Calculated properties

crystal; symmetry; functional; result
Ba3Si2B6O16; P-1; r2SCAN; "elastic tensor component C44 43.2 GPa; elastic tensor component C55 72.3 GPa; elastic tensor component C66 38.3 GPa; elastic tensor component C14 -2.6 GPa; elastic tensor component C15 1.3 GPa; elastic tensor component C16 -3.2 GPa"
RbAgPuCl6; P-31c, No. 163; r2SCAN+U; net magnetization 0.4 μB/atom
Na3Rh2PuS6; C2/m, No. 12; r2SCAN; "energy above the convex hull 43 meV per atom; atomisation energy per atom 4.15 eV/atom; crystal density 5.13 g/cm³; energy of formation including the spin-orbit interaction -1.225 eV/atom"
La2MnCo3As4; P-4m2, No. 115; r2SCAN; compression modulus 100 GPa